Calculated properties

At the DFT (PBEsol) level, La$_{2}$Sc$_{2}$Ge$_{2}$C [I4/mmm, No. 139] (remark: doubtful: the average over energy may be far from the value at the Fermi level itself, and can even change the other way) shows a DOS near E$_{F}$ (about ±0.4 eV) of 0.327 states/eV per atom.
At the r2SCAN meta-GGA level, substitutional Fe on the Ru site in four-layer hexagonal barium ruthenium trioxide (sublattice concentration 1/8) shows a spin polarization near the Fermi level of -15.53 %, a total spin moment per cell of 6.278 μB and a largest single-site spin moment (m$_{max}$) of 3.790 μB.
At the r2SCAN meta-GGA level, a neutral La vacancy (next to 3 Au and 10 Zn) in La$_{2}$PtAuZn$_{4}$ [Amm2, No. 38] (calculated in a cell of 32 atoms) shows a mean radial shift ⟨Δr⟩ of the defect's first neighbours (negative if inward) of -0.163 Å and a largest displacement magnitude among host-lattice atoms of 0.679 Å.
At the r2SCAN meta-GGA level, the (010) facet of In$_{3}$AsSb$_{2}$ [Cmc2$_{1}$, No. 36] (9.3 Å thick film) shows a surface energy σ of 0.31 J m⁻².
According to PET-OMat-S (machine-learned potential), TaMoFe$_{4}$ [P-3m1, No. 164] has a bulk modulus B of 156 GPa.
According to DFT (PBEsol), the (110) facet of Mo$_{5}$Ag [C2/m, No. 12] (7.7 Å thick film) has a surface energy σ of 2.81 J m⁻².
At the r2SCAN meta-GGA level, substitutional La on the Sr site in SrGeP$_{2}$ [I-42d, No. 122] (sublattice concentration 1/8) shows a lattice constant a of 6.964 Å, a cell length c of 7.978 Å, an average of the 4 shortest interatomic distances from the doping site of 3.002 Å and a per-atom volume change ΔV/V$_{0}$ of -0.530 %.
According to DFT (PBEsol), Bi substituting for Ru in RuO2 [Pa-3] (12.5% Bi) has a DOS near E$_{F}$ (about ±0.4 eV) of 0.579 states/eV per atom.
According to HISS, substitutional K on the Sr site in strontium dioxide (SrO$_{2}$) [Cmcm, No. 63] (sublattice concentration 1/12) has a calculated max. energy gap near E$_{F}$ of 4.081 eV, a calculated HOMO-LUMO gap of 1.066 eV, a total spin moment per cell of 1 μB and a largest single-site spin moment (m$_{max}$) of 0.362 μB.
At the r2SCAN meta-GGA level, the (110) facet of Ti$_{4}$WCo$_{3}$ [P4/mmm, No. 123] (10.7 Å thick film) shows a DOS near E$_{F}$ (about ±0.2 eV) of 0.861 states/eV per atom.
According to r2SCAN meta-GGA, a sheet of Pt2Se3Te [C2/m] (3 layers) has an electron affinity of 4.68 eV.
According to PET-OMat-S (machine-learned potential), Ti$_{4}$Ir$_{2}$Ru [P-1, No. 2] has a mean atomic volume of 15.0 A^3/atom.
At the r2SCAN meta-GGA level, the (010) facet of Pb$_{3}$S$_{2}$Se [P2$_{1}$/m, No. 11] (8.4 Å thick film) shows a mean nearest-neighbour distance of 2.755 Å, a slab thickness between the outermost nuclei of 6.556 Å and a min. internuclear distance of 2.721 Å.
At the r²SCAN+rVV10+SOC level, a neutral Cu vacancy (5-fold site) in Ba$_{2}$MgCu$_{3}$As$_{4}$ [P-4m2, No. 115] (calculated in a cell of 30 atoms) shows a DOS near E$_{F}$ (about ±0.4 eV) of 0.275 states/eV per atom.
At the TASK level, barium metaniobate (BaNb$_{2}$O$_{6}$) [C2/m, No. 12] shows an electron effective mass of 1.10 m_e.
At the PET-OMat-S (machine-learned potential) level, Se at a substitutional site (7-fold site) in α-elemental boron [R-3m, No. 166] (sublattice concentration 1/48) shows a substitution energy of 4.91 eV.